transition-state theory on rev-vdW-DF2//r2SCAN+rVV10 (no better than guessing on published processes) run on adsorbate-free C54-TiSi2(001) with respect to amorphous SiO2 with 4.1 surface OH groups/nm², initial uptake of MoCl5 after the inhibitor bis(dimethylamino)dimethylsilane (100 Pa; a layer with a one-molecule gap in each cell wherever it stays), precursor gas at 10 Pa (remark: this method missed its lab check on sticking probabilities; first steps on ideal surfaces, not a film's selectivity; one patch of a glass that a learned potential made; the slab has a lower form; this approach missed its lab check on selectivity) finished: log10 of the uptake rate on TiSi2(001) over that on SiO2 (250 °C) = 6.9